DFT results

compound  space group  case  theory  remark  result
the first transition state in the aqueous oxidation of the Ge-Si bond of Ge(SiH3)(OH)2-SiH3 (a cluster model of SiGe) by HO2⁻  -  2 further explicit waters, etchant at 1 mol/L, multistep oxidation; at this point: Ge-O forms  B3LYP-D4/C-PCM  -  Ge-Si bond distance (bond to the leaving group) 2.406 angstrom; unsigned wavenumber of the imaginary mode 46 cm⁻¹; forming Ge–O bond distance 2.756 angstrom; angle between the incoming and leaving groups at the reaction center 77 degrees
the product complex of the gas-phase reaction Ru(C2H5)Cp(CO)2 + Si(NH2)4 → Ru(NHSi(NH2)3)(C2H5)(CO)2 + CpH  -  singlet; second reactant: a molecular model of an amino group; surface modeled: silicon nitride  ωB97X-D3(BJ)  -  Ru–C distance (bond broken in the reaction) 2.70 angstrom; MBO of the Ru–C bond that breaks in the reaction 0.39; H–N distance (bond broken in the reaction) 2.56 angstrom; MBO of the H–N bond that breaks in the reaction 0.00; d(Ru–N) for the bond formed by the reaction 2.08 angstrom; Ru–N Mayer BO (bond made in the reaction) 0.56
ZrTi2Ni9  R-3m  r2SCAN structure  DFT-r2SCAN  -  mean Fermi velocity vF 3.80 ×10⁵ m/s
ZnInGaO4  R3m  Re atom occupying a Zn lattice site  DFT-r2SCAN  -  Q_Bader(Re), q = +5 2.99 e; Q_Bader(Re), q = +4 2.75 e; Q_Bader(Re), q = +3 2.47 e; Q_Bader(Re), q = +2 2.11 e
CH3CH2CH2CH2 on the Si-terminated (111) surface of CoSi2  -  -  optB88-vdW//rev-vdW-DF2  the same calculation in rev-vdW-DF2 missed its lab check  E_form using CH4 gas and H2 gas as references 1.85 eV
the reaction BBB* → B2* + B* on Al-terminated Al3Ta(110)  -  -  RPBE//rev-vdW-DF2  not checked against measurements  ΔrE for separately adsorbed species 0.95 eV
YAl3N4  Cm  interstitial B, an ordered alloy  DD-RSH-CAM  a lower state may be missing; a charge may not be stable; this method missed its lab check  donor level (+/0) above Ev 3.66 eV; donor level (+/0) below Ec 0.61 eV; acceptor level (0/-) above Ev 3.70 eV; acceptor level (0/-) below Ec 0.57 eV
2×1-reconstructed Si(001), otherwise H-terminated  -  reaction Si3H8(g) → Si2H5* + SiH3* (dissociative adsorption; Si2H5 goes to the Si atom and SiH3 to the Ge atom) at neighbouring atoms of two dimers in one row (bare Si and bare Ge), 2.36 nm² cell  transition-state theory on rev-vdW-DF2//r²SCAN+rVV10  r2SCAN+rVV10 missed its lab check on barriers; a lower path may exist  lg(k/s⁻¹), adsorbed state → TS, at 800 °C 10.5; lg(k/s⁻¹), adsorbed state → TS, at 1000 °C 10.7